Simulation summary

Formula & System & Method & Mean q$_B$(Cr) [e] & Mean q$_B$(Zr) [e] & Mean q$_B$(O) [e] \\
\hline
vacancy-compensated Cr-doped Pca2₁ ZrO$_2$, Cr on 6.25% of cation sites and vacancies on 1.56% of O sites & zero stress, one Zr$_{30}$Cr$_2$O$_{63}$ special quasirandom structure (SQS) & r²SCAN+rVV10 & 1.87 & 2.69 & -1.34 \\